At the r²SCAN level, Ta at the Σ5 CSL twist boundary on the (001) plane of fcc Ir (1.35 solute atoms/nm²) (remark: this method missed its lab check) shows a lowest segregation energy E_seg,min with respect to the most stable solute site in bulk Ir (negative if bound) of -0.24 eV.